First-principles data

crystal	symmetry	theory	atomic volume [Å³/atom]
CrHf15O32	P1	r²SCAN	11